A boron-on-cadmium substitution (BCd) in ordered Mg₀.₇₅Cd₀.₂₅Te [No. 215] (ordered alloy) was studied in r2SCAN+rVV10 (remark: this charge state isn't settled), where its Bader charge of the B atom (defect charge +1) equals 0.16 e and its Bader charge of the B atom (defect charge -1) equals -0.40 e.